Simulation summary

Y2ScZr (Amm2); r2SCAN; mean Bader basin volume (Y): 23.1 Å³; mean Bader basin volume (Sc): 23.7 Å³; mean Bader basin volume (Zr): 44.0 Å³
Au2Rh2Y5 (Cmce); r2SCAN; mean Bader basin volume (Y): 16.4 Å³; mean Bader basin volume (Rh): 29.9 Å³; mean Bader basin volume (Au): 35.8 Å³
VNp2K3Se6 (C2/m); r2SCAN+rVV10; mean Bader basin volume (K): 21.2 Å³; mean Bader basin volume (Np): 21.3 Å³; mean Bader basin volume (V): 13.1 Å³; mean Bader basin volume (Se): 35.9 Å³
CsAcSe2O8 (P-3); r2SCAN; mean Bader basin volume (Cs): 38.3 Å³; mean Bader basin volume (Ac): 23.5 Å³; mean Bader basin volume (Se): 8.6 Å³; mean Bader basin volume (O): 19.7 Å³
SnMn2Te4 (Pnma); r2SCAN+rVV10; mean Bader basin volume (Mn): 14.4 Å³; mean Bader basin volume (Sn): 25.4 Å³; mean Bader basin volume (Te): 39.5 Å³
SrCaCuGeSi2 (Fmmm); r2SCAN; mean Bader basin volume (Sr): 18.7 Å³; mean Bader basin volume (Ca): 14.9 Å³; mean Bader basin volume (Cu): 20.2 Å³; mean Bader basin volume (Ge): 27.8 Å³; mean Bader basin volume (Si): 24.8 Å³
CuLa3Si2 (Pnma); r2SCAN; mean Bader basin volume (La): 25.9 Å³; mean Bader basin volume (Cu): 18.7 Å³; mean Bader basin volume (Si): 30.8 Å³
MnLaN3 (C2/m); r2SCAN; mean Bader basin volume (La): 20.1 Å³; mean Bader basin volume (Mn): 10.3 Å³; mean Bader basin volume (N): 13.5 Å³
ZrBi3Tl3Se8 (R-3m); r2SCAN+rVV10; mean Bader basin volume (Tl): 30.8 Å³; mean Bader basin volume (Bi): 23.6 Å³; mean Bader basin volume (Zr): 14.0 Å³; mean Bader basin volume (Se): 33.3 Å³
tungsten tetrachloride (P-1); r2SCAN+U+rVV10; mean Bader basin volume (W): 13.2 Å³; mean Bader basin volume (Cl): 27.5 Å³
ScIrIn (P-62m); r2SCAN; mean Bader basin volume (Sc): 10.9 Å³; mean Bader basin volume (Ir): 25.7 Å³; mean Bader basin volume (In): 19.2 Å³
MnCaSrS3 (Pnma); r2SCAN; mean Bader basin volume (Sr): 18.8 Å³; mean Bader basin volume (Ca): 14.0 Å³; mean Bader basin volume (Mn): 12.8 Å³; mean Bader basin volume (S): 30.6 Å³
IrCu2Ba2O6 (C2/m); r2SCAN+U; mean Bader basin volume (Ba): 22.8 Å³; mean Bader basin volume (Cu): 12.2 Å³; mean Bader basin volume (Ir): 10.9 Å³; mean Bader basin volume (O): 12.6 Å³
IrZnBa3O6 (C2/c); r2SCAN; mean Bader basin volume (Ba): 22.8 Å³; mean Bader basin volume (Zn): 11.2 Å³; mean Bader basin volume (Ir): 12.0 Å³; mean Bader basin volume (O): 13.3 Å³
IrGdRb2O6 (Fm-3m); r2SCAN; mean Bader basin volume (Rb): 21.1 Å³; mean Bader basin volume (Gd): 14.4 Å³; mean Bader basin volume (Ir): 10.0 Å³; mean Bader basin volume (O): 13.4 Å³
Ba2AgP2 (C2/m); r2SCAN+rVV10; mean Bader basin volume (Ba): 27.3 Å³; mean Bader basin volume (Ag): 22.9 Å³; mean Bader basin volume (P): 30.1 Å³